formula & space group & method & result \\
\hline
TiCrFeGa & F-43m & r2SCAN & mean Bader basin volume (Ti) 10.1 Å³; mean Bader basin volume (Cr) 12.8 Å³; mean Bader basin volume (Fe) 14.9 Å³; mean Bader basin volume (Ga) 14.9 Å³ \\
Ba$_3$Ni$_3$Ga$_8$ & Immm & r2SCAN & interband ε2 (0.5 eV) 48; interband ε2 (0.75 eV) 31; interband ε2 (1 eV) 24; interband ε2 (1.25 eV) 27; interband ε2 (1.5 eV) 28; interband ε2 (2 eV) 19 \\
Na6CdO4 & P42/nmc & r2SCAN & electron effective mass 0.36 m_e \\
RhPdAuSn & Pmmm & r2SCAN & electrons per atom (filled shells, Sn 5s) 1.4; band centre from the Fermi level (filled shells, Sn 5s) -7.84 eV; electrons per atom (filled shells, Sn 5p) 2.5; band centre from the Fermi level (filled shells, Sn 5p) -4.48 eV \\
La$_2$FeRhSi$_2$ & P$\bar{4}$m2 & r2SCAN & nearest neighbours (Fe–Si) 2.43 Å; nearest neighbours (Rh–Si) 2.43 Å; nearest neighbours (La–Fe) 3.08 Å \\
Y$_4$GaSi$_3$ & Pmm2 & r2SCAN & mean Bader charge (Y) 1.53 e; mean Bader charge (Ga) -1.37 e; mean Bader charge (Si) -1.58 e \\
Ag$_6$Au$_5$ & C2/m & r2SCAN & volume 18.1 Å³/atom \\
BaPdAg$_2$ & Cmcm & r2SCAN & field gradient Vzz (Ba) 8.67 ×10²¹ V/m²; field gradient's asymmetry (Ba) 0.80; quadrupole coupling size (Ba) 49.5 MHz; highest NQR line (Ba) 27.2 MHz; field gradient Vzz (Pd) 10.4 ×10²¹ V/m²; field gradient's asymmetry (Pd) 0.15 \\
BaRhIrAs$_2$ & I$\bar{4}$m2 & r2SCAN & electrons per atom (filled shells, As 4s) 1.7; band centre from the Fermi level (filled shells, As 4s) -12.07 eV; electrons per atom (filled shells, As 4p) 3.8; band centre from the Fermi level (filled shells, As 4p) -4.50 eV \\
FeCrO2F2 & Pmm2 & r²SCAN+U+rVV10 & elastic constant (C44) 22.1 GPa; elastic constant (C55) 40.7 GPa; elastic constant (C66) 86.6 GPa \\
Ag$_8$Zn$_3$In$_2$ & P2/m & r2SCAN & interband ε2 (3 eV) 5.9; interband ε2 (5 eV) 3.0 \\
Ni$_3$Ge$_2$ & Cmcm & r2SCAN & unscreened plasma energy of free electrons 5.38 eV; least unscreened plasma energy over polarisations 4.36 eV; lowest plasmon 18.86 eV; plasmonic quality −ε1/ε2 at 633 nm 0.03; sunlight absorbed by an opaque piece 41 %; daylight through a 10 nm film 24 % \\
BaGa2Si2O8 & P21/c & r²SCAN + spin-orbit coupling & valence spin splitting 0.00 meV; valence spin splitting coefficient α 0.00 eV Å; conduction spin splitting 0.00 meV; conduction spin splitting coefficient α 0.00 eV Å \\
NbNi$_3$Al$_2$ & P4/mmm & r2SCAN & unscreened plasma energy of free electrons 6.32 eV; least unscreened plasma energy over polarisations 5.04 eV; lowest plasmon 19.01 eV; sunlight absorbed by an opaque piece 40 %; daylight through a 10 nm film 33 %; width of hyperbolic range 0.00 eV \\
Ba4OS3 & Pmm2 & r²SCAN+rVV10 shifted to the HSE06 gap & refractive index at 589 nm (along a) 2.16; refractive index at 589 nm (along b) 2.17; refractive index at 589 nm (along c) 2.17 \\
Sc$_8$CO$_3$S$_3$ & R$\bar{3}$m & r2SCAN & formation energy -2.21 eV/atom \\